With DFT (r2SCAN), we obtain for NaGdP2S6 (P-1) a mean Bader basin volume V_Bader of Na of 10.4 Å3, a mean Bader basin volume V_Bader of Gd of 16.8 Å3, a mean Bader basin volume V_Bader of P of 10.6 Å3 and a mean Bader basin volume V_Bader of S of 30.3 Å3.

Calculations on tetragonal Rh5CuGa4 (P4/mmm, tetragonal) with DFT (r2SCAN) yield a mean Bader basin volume V_Bader of Rh of 16.1 Å3, a mean Bader basin volume V_Bader of Cu of 10.8 Å3 and a mean Bader basin volume V_Bader of Ga of 10.6 Å3.

With DFT (r2SCAN), we obtain for tetragonal Ca2FeAuN (P4/mmm, tetragonal) a mean Bader basin volume V_Bader of Ca of 13.1 Å3, a mean Bader basin volume V_Bader of Fe of 17.5 Å3, a mean Bader basin volume V_Bader of Au of 33.9 Å3 and a mean Bader basin volume V_Bader of N of 14.6 Å3.

Calculations on La2SiN3 (Cmce) with DFT (r2SCAN) yield a mean Bader basin volume V_Bader of La of 20.1 Å3, a mean Bader basin volume V_Bader of Si of 3.3 Å3 and a mean Bader basin volume V_Bader of N of 15.4 Å3.

With r2SCAN+rVV10, we obtain for tetragonal Ba7AuSb2O2 (I4/mmm, tetragonal) a mean Bader basin volume V_Bader of Ba of 29.0 Å3, a mean Bader basin volume V_Bader of Au of 49.8 Å3, a mean Bader basin volume V_Bader of Sb of 59.0 Å3 and a mean Bader basin volume V_Bader of O of 16.0 Å3.

With DFT (r2SCAN), we obtain for hexagonal Mo2Fe3Ni (P63/mmc, hexagonal) a mean Bader basin volume V_Bader of Mo of 15.0 Å3, a mean Bader basin volume V_Bader of Fe of 11.1 Å3 and a mean Bader basin volume V_Bader of Ni of 11.8 Å3.

With DFT (r2SCAN), we obtain for BaAu2F8 (I-4) a mean Bader basin volume V_Bader of Ba of 23.6 Å3, a mean Bader basin volume V_Bader of Au of 18.7 Å3 and a mean Bader basin volume V_Bader of F of 14.6 Å3.

Calculations on monoclinic K2PuSnS4 (P2/m, monoclinic) with r2SCAN+rVV10 yield a mean Bader basin volume V_Bader of K of 21.0 Å3, a mean Bader basin volume V_Bader of Pu of 19.7 Å3, a mean Bader basin volume V_Bader of Sn of 21.4 Å3 and a mean Bader basin volume V_Bader of S of 31.9 Å3.

Calculations on Cu2CoF6 (P-1) with r2SCAN+U yield a mean Bader basin volume V_Bader of Cu of 9.5 Å3, a mean Bader basin volume V_Bader of Co of 9.3 Å3 and a mean Bader basin volume V_Bader of F of 12.8 Å3.

With r2SCAN+rVV10, we obtain for orthorhombic Cs2NaCl3 (Cmcm, orthorhombic) a mean Bader basin volume V_Bader of Cs of 37.2 Å3, a mean Bader basin volume V_Bader of Na of 9.9 Å3 and a mean Bader basin volume V_Bader of Cl of 38.3 Å3.

Calculations on monoclinic V3FeAs4 (Pm, monoclinic) with DFT (r2SCAN) yield a mean Bader basin volume V_Bader of V of 10.7 Å3, a mean Bader basin volume V_Bader of Fe of 11.3 Å3 and a mean Bader basin volume V_Bader of As of 21.1 Å3.

With DFT (r2SCAN), we obtain for tetragonal CaZn3Al4 (P4/mmm, tetragonal) a mean Bader basin volume V_Bader of Ca of 14.4 Å3, a mean Bader basin volume V_Bader of Zn of 25.8 Å3 and a mean Bader basin volume V_Bader of Al of 13.8 Å3.

Calculations on orthorhombic YPdAl3 (Pnma, orthorhombic) with DFT (r2SCAN) yield a mean Bader basin volume V_Bader of Y of 17.2 Å3, a mean Bader basin volume V_Bader of Pd of 32.8 Å3 and a mean Bader basin volume V_Bader of Al of 14.6 Å3.

With DFT (r2SCAN), we obtain for tetragonal ordered Pd3In0.5Al0.5 (P4/mmm, tetragonal) a mean Bader basin volume V_Bader of Pd of 16.7 Å3, a mean Bader basin volume V_Bader of In of 14.6 Å3 and a mean Bader basin volume V_Bader of Al of 7.2 Å3.

With r2SCAN+rVV10, we obtain for SrLaAuTe3 (Pnma) a mean Bader basin volume V_Bader of Sr of 20.2 Å3, a mean Bader basin volume V_Bader of La of 22.9 Å3, a mean Bader basin volume V_Bader of Au of 27.3 Å3 and a mean Bader basin volume V_Bader of Te of 39.2 Å3.

Calculations on monoclinic La3ZnSn (C2/m, monoclinic) with DFT (r2SCAN) yield a mean Bader basin volume V_Bader of La of 29.0 Å3, a mean Bader basin volume V_Bader of Zn of 28.1 Å3 and a mean Bader basin volume V_Bader of Sn of 39.8 Å3.

Calculations on ThTc4Ge2 (Cmmm) with DFT (r2SCAN) yield a mean Bader basin volume V_Bader of Th of 22.2 Å3, a mean Bader basin volume V_Bader of Tc of 15.9 Å3 and a mean Bader basin volume V_Bader of Ge of 18.1 Å3.

With r2SCAN+rVV10, we obtain for tetragonal K2ZnGeS4 (I-4, tetragonal) a mean Bader basin volume V_Bader of K of 21.1 Å3, a mean Bader basin volume V_Bader of Zn of 13.9 Å3, a mean Bader basin volume V_Bader of Ge of 13.2 Å3 and a mean Bader basin volume V_Bader of S of 31.7 Å3.

Calculations on orthorhombic HoFe5P3 (Pnma, orthorhombic) with DFT (r2SCAN) yield a mean Bader basin volume V_Bader of Ho of 14.2 Å3, a mean Bader basin volume V_Bader of Fe of 10.9 Å3 and a mean Bader basin volume V_Bader of P of 16.6 Å3.

Calculations on orthorhombic Sr3Zn2Sn3 (Cmcm, orthorhombic) with DFT (r2SCAN) yield a mean Bader basin volume V_Bader of Sr of 21.4 Å3, a mean Bader basin volume V_Bader of Zn of 22.8 Å3 and a mean Bader basin volume V_Bader of Sn of 39.1 Å3.

Calculations on LaTaN3 (C2/m) with DFT (r2SCAN) yield a mean Bader basin volume V_Bader of La of 20.9 Å3, a mean Bader basin volume V_Bader of Ta of 11.5 Å3 and a mean Bader basin volume V_Bader of N of 15.7 Å3.

With DFT (r2SCAN), we obtain for Sc3Zr3MnAs2 (P-62m) a mean Bader basin volume V_Bader of Sc of 12.9 Å3, a mean Bader basin volume V_Bader of Zr of 19.5 Å3, a mean Bader basin volume V_Bader of Mn of 26.4 Å3 and a mean Bader basin volume V_Bader of As of 29.9 Å3.

With DFT (r2SCAN), we obtain for Li2PtCl6 (Pnnm) a mean Bader basin volume V_Bader of Li of 3.7 Å3, a mean Bader basin volume V_Bader of Pt of 14.3 Å3 and a mean Bader basin volume V_Bader of Cl of 28.7 Å3.

Calculations on NbV4Sn (F-43m) with DFT (r2SCAN) yield a mean Bader basin volume V_Bader of Nb of 17.4 Å3, a mean Bader basin volume V_Bader of V of 13.2 Å3 and a mean Bader basin volume V_Bader of Sn of 21.7 Å3.